Simulation summary

Crystal, Symmetry, Case, Theory, Remark, Electron effective mass [mₑ]
C3H2F6O4S2, P2_1, -, rVV10, doubtful, 3.29
Se, C222_1, -2% uniaxial strain along [010], HSE12, -, 0.72
BaRhO6I, P312, at 5 GPa, PBEsol, doubtful: two programs disagree under PBEsol, 1.48
CH7P7O4, Pc, +2% biaxial strain in the (100) plane, r2SCAN+D3(BJ)-ATM, -, 2.43